Mg₄CdSSe₄ (Imm2, orthorhombic) | r2SCAN | theoretical energy gap: 2.86 eV
HfTiS₂Se₂ (P3̄m1, trigonal) | rVV10 (remark: doubtful: it relaxed to a cell whose proportions differ from the given one's by over 8%) | average DOS within approximately ±0.4 eV of the Fermi level: 0.381 states/eV per atom
PbSc₂HfO₆ (R3, rhombohedral) | r2SCAN | average volume per atom: 13.0 Å^3/atom
KAuSi₂ (P4/mmm, tetragonal) | SevenNet-0 (machine-learned potential) | ΔHf: 0.49 eV/atom
CrB-type titanium monoboride | rSCAN | average DOS within approximately ±0.2 eV of the Fermi level: 0.482 states/eV per atom | average Fermi velocity: 4.100 10⁵ m/s
NaGdSe₂ (R3̄m, rhombohedral), under biaxial strain of -1.6% in the (0001) plane | r2SCAN | average volume per atom: 25.6 Å^3/atom
Sn₂Se (P6₃/mmc, hexagonal) | MACE-MPA-0 (machine-learned potential) | average volume per atom: 27.1 Å^3/atom
MgScZn₄ (Pmmm, orthorhombic) | r2SCAN | average volume per atom: 16.8 Å^3/atom
Fe₆ZnSi (P4/mmm, tetragonal) | SOGGA11 | ΔHf: -0.08 eV/atom
Ti₄Mo₃Rh (Pmmm, orthorhombic) | r2SCAN+rVV10 | theoretical energy gap: 0.00 eV
CrPt₅ (P6̄2m, hexagonal) | LDA (remark: not the ground state) | magnetic moment: 0.37 μB per atom
In₃AlAs₄ (R3m, rhombohedral), under uniaxial strain of +2.4% in the [112̄0] direction, other dimensions fixed | HSE12s | theoretical energy gap: 0.71 eV
Ga₄Al₂N₄SbP (Cm, monoclinic) | SOGGA | average volume per atom: 14.3 Å^3/atom
CuAgB₂S₄ (I4̄, tetragonal), (100) in-plane biaxial strain of +2.4%, no out-of-plane cell relaxation | HSE06 | avg. NN distance rNN: 2.089 Å | smallest first-neighbour distance of sulfur: 1.961 Å | longest center-to-vertex distance in the S coordination polyhedron: 1.987 Å
Rh₃AsP (I2₁2₁2₁, orthorhombic), under biaxial strain of +2.4% in the (100) plane | BEEF-vdW | theoretical energy gap: 0.00 eV
A15 Fe (Pm-3n) | HSE06 | average DOS within approximately ±0.2 eV of the Fermi level: 0.367 states/eV per atom | spin polarisation near the Fermi level: -36.18 % | largest on-site spin moment: 3.164 μB; vs measured: Fe (fcc, Fm-3m): ordered moment 0.7 μB (for Fe, metastable fcc phase)
Sc₂NS (R3m, rhombohedral) | r2SCAN | average volume per atom: 14.4 Å^3/atom
wurtzite beryllium sulfide (P6₃mc, hexagonal) | PBEsol | average volume per atom: 14.2 Å^3/atom
CdMg₄O₅ (I4̄m2, tetragonal), shear strain of +2.25% between the [001] and [100] directions | r2SCAN | avg. NN distance rNN: 1.996 Å | smallest first-neighbour distance of magnesium: 1.969 Å | longest center-to-vertex distance in the Mg coordination polyhedron: 1.989 Å
AuGaSTe (Cc, monoclinic) | HSE06 | transverse elastic wave velocity in the polycrystal: 1.421 km s⁻¹ | Debye temperature from elastic constants: 156.6 K
InGaB2N4 (I-42m), +1.6% uniaxial strain along [001] | HSE06 | theoretical energy gap: 3.16 eV
Ti₂TaGe₃ (P2/m, monoclinic) | optB88-vdW | theoretical energy gap: 0.00 eV
MgNiO2 (I41/amd), +2% biaxial strain in the (001) plane, other dimensions held | LDA (remark: not the ground state) | average DOS within approximately ±0.2 eV of the Fermi level: 0.501 states/eV per atom | spin polarisation near the Fermi level: 15.98 % | largest on-site spin moment: 0.793 μB
CoNi2Ga (P4/mmm) | LAK (remark: doubtful: it includes the strain energy of another functional's geometry) | ΔHf: -0.14 eV/atom